First-principles data

samarium thulium indium selenide (Sm₂TmIn₃Se₆) (C2/m) by HSE06 (remark: 4f levels left out) => calculated smallest direct band-gap energy E_g,dir 1.61 eV
CuCr₂O₄H (P6̄m2) by HSE06 => calculated smallest direct band-gap energy E_g,dir 3.75 eV
RhPSe (Pca2₁) by HSE06 => calculated smallest direct band-gap energy E_g,dir 2.20 eV, calculated electronic band gap E_g with SOC included 1.68 eV
KHS₃ (P2₁) by HSE06 => calculated smallest direct band-gap energy E_g,dir 2.95 eV, calculated electronic band gap E_g with SOC included 2.84 eV